DFT results

## NH3-assisted hydrolysis of the Ge–Ge bond in the germanium cluster model Ge(OH)3-GeH3 in aqueous solution, 3 additional explicit water molecules, 1 M etchant, associative mechanism
r²SCAN-D4/SMD//B3LYP-D4 results
remark: this method missed its lab check; ωB97M-V's barriers for Ge and SiGe are far above those from measured etch rates
effective activation Gibbs energy at 25 °C (maximum rise above the lowest preceding minimum, reactants included): 94.1 kJ mol⁻¹
log10 of the pseudo-first-order Eyring rate constant per bond in s⁻¹ at 25 °C and 1 mol/L etchant: -3.7

## wurtzite GaN (P63mc), Li on Ga's site next to S on N's site, charge 0, spin 1/2, about Cs symmetry, nucleus: Ga with 4 N at 1.93 to 1.94 Å, 1.94 Å from the atom with the most spin, mean of 2 alike
r²SCAN on HSE06 geometries results
⁶⁹Ga quadrupolar coupling constant CQ: 10.3 MHz
N↑ − N↓ in the atom's Voronoi cell: -0.007 electrons

## Hf2Si2O5N2 in the amorphous state, reaction Si-O + HCl → Si-Cl + H-O of one molecule with one Si-O bond, at one 1.58 Å bond of the attacked SiO4 unit, selected for low transition-state energy, the leaving O bridging 1 Si and 1 Hf at an angle of 139°
r²SCAN+rVV10 results
remark: this method missed its lab check on reaction energies; a learned potential made the glass; other bonds change too; the search is unsure in glasses with a metal; the molecule splits at another bond first; the attacked bond doesn't fully break
change in Gibbs free energy on reaction at 1 bar per gaseous species and 25 °C: 1.08 eV
change in Gibbs free energy on reaction at 1 bar per gaseous species and 400 °C: 1.67 eV
change in Gibbs free energy on reaction at 1 bar per gaseous species and 900 °C: 2.44 eV

## amorphous Ga-Zn oxide (Ga:Zn = 5:1), O atom (neighbours Ga at 1.82 Å (which has 4 O), Ga at 1.86 Å (3 O), Zn at 1.95 Å (3 O); 2.93 Å from the defect) at an O vacancy (charge 0; the missing O was bonded to 3 Ga; nearest metals Ga at 1.4 Å, Ga at 1.6 Å, Ga at 2.6 Å, Ga at 3.3 Å and Ga at 3.3 Å)
r2SCAN results
remark: such values missed their lab check; a learned potential made the glass; includes a lasting rearrangement of the glass
C_Q(¹⁷O): 5.75 MHz
EFG asymmetry parameter η: 0.38

## amorphous In-Ga-Zn-O (In:Ga:Zn = 1:3:2), Ga atom (with a share of the trapped electrons; neighbours O at 1.88, 1.91, 2.03 and 2.16 Å; nearest metal Ga at 2.44 Å; 1.58 Å from the defect) at an O vacancy (charge 0; the missing O was bonded to 1 In and 2 Ga; nearest metals Ga at 1.6 Å, Ga at 1.8 Å, In at 2.5 Å, Ga at 3.0 Å and Zn at 3.2 Å)
LAK on r²SCAN geometries results
remark: such values missed their lab check; a learned potential made the glass
C_Q(⁷¹Ga): -16.0 MHz
EFG asymmetry parameter η: 0.53

## pristine W(100), one impact of a neutral 25 eV He atom, at normal incidence, lateral offsets 1.45 Å from W at the top and 1.35 Å from W 1.5 Å down from the top, surface at 0 K, at F_max on the projectile
PBEsol on r²SCAN geometries results
remark: not checked against measurements; one trajectory, not a mean
potential energy V (zero for the slab at rest with the projectile far away): 18.76 eV

## zinc-blende GaAs (F-43m), F on As's site, net spin 1 μB at charge +1 and 0 μB at charge 0
HISS results
remark: one charge is never the lowest (negative U); it has rearranged away from the named sites; this method missed its lab check
donor level (1+/0) above Ev: 0.61 eV
donor ionization energy (1+/0): 1.11 eV

## a-InZnO (In:Zn = 1:3), nearest metal to an H on metal at an O vacancy holding two H (charge 0)
HSE06 ΔSCF on r²SCAN geometries results
remark: not checked against measurements; a learned potential made the glass; some sites include a lasting rearrangement of the glass
Zn 2p XPS binding-energy shift from the element's average in the defect-free film (mean over 11 Zn-occupied sites): 0.16 eV
lowest Zn 2p binding energy shift among 11 Zn sites with respect to the Zn average in the defect-free film: -0.33 eV
highest zinc 2p binding-energy shift among the 11 sites occupied by zinc, with that element's mean in the defect-free film taken as zero: 0.49 eV
1-standard-deviation spread of the Zn 2p XPS chemical shift over the 11 sites at which that atom is zinc: 0.21 eV

## N2O(ads) → N2(ads) + O(ads) on Mo(110) at a CH2CHCHCH2 precoverage of 1.8 nm⁻², simulation cell of 1.12 nm² in the surface plane
optB88-vdW//rev-vdW-DF2 results
remark: not checked against measurements; the layer rearranges into a higher form than its reference, and a lower one may exist; an adsorbed state may be short-lived; it may split as it lands; the layer has a lower arrangement that the search missed
ΔEr (each adsorbed species calculated separately): -3.28 eV

## Mg/TaC(100) (single adatom, bare surface)
transition-state theory on rev-vdW-DF2 with r²SCAN+rVV10's prefactor results
remark: the same calculation in r2SCAN+rVV10 missed its lab check on barriers
k_hop per path along the easiest direction (T = 25 °C): 1.5e+09 s⁻¹
k_hop per path along the easiest direction (T = 100 °C): 6.6e+09 s⁻¹
k_hop per path along the easiest direction (T = 250 °C): 3.5e+10 s⁻¹
k_hop per path along the easiest direction (T = 400 °C): 8.9e+10 s⁻¹

## amorphous Ga-Zn oxide (Ga:Zn = 1:1), Zn atom (neighbours O at 1.92, 2.06 and 2.19 Å; H at 1.65 Å; nearest metal Ga at 2.68 Å; 1.65 Å from the defect) at an O vacancy with one H 2.8 Å away (charge -1; as H on metal; the missing O was bonded to 2 Ga and 1 Zn; the metals nearest to the vacant site are Ga at 1.5 Å, Zn at 1.9 Å, Ga at 2.1 Å, Zn at 3.3 Å and Ga at 3.4 Å)
r2SCAN results
remark: not checked against measurements; a learned potential made the glass; metals trap two of the electrons; without the cell's charged background, about 0.2 eV higher per unit of positive charge; with the core hole its sign may differ
initial-state Zn 1s core-level binding energy shift relative to the Zn average in the defect-free film: 0.89 eV
Zn 1s binding energy shift without final-state effects, relative to the same atom in the absence of the defect: 0.34 eV

## OH-terminated α-cristobalite SiO2(101) with 4.9 single Si-OH groups per nm², band of the Si-O stretch of O bonded to Mg and Si (the lower in wavenumber of 2 such; one mode per cell) at the reacting site before the step Mg-O-H* + Hf(NMe2)4 → Mg-O-Hf(NMe2)3* + HNMe2 (earlier: MgCp2 binds at O-H and loses Cp as CpH, then H2O replaces the grafted group's Cp with OH, releasing CpH), lateral cell size 1.6 nm²
rev-vdW-DF2 results
remark: not checked against measurements; other bonds also changed, which the equation doesn't show
IR intensity per cell with the field normal to the surface: 44 km/mol